{"compound": "Al5NP3As", "space_group": "Imm2", "method": "DFT (PBEsol)", "mean atomic volume [A^3/atom]": 18.3}
{"compound": "CaSn2S5", "space_group": "P-1", "system": "(110) surface, 7.7 Å film", "method": "HISS", "calculated Eg (direct) [eV]": 1.994}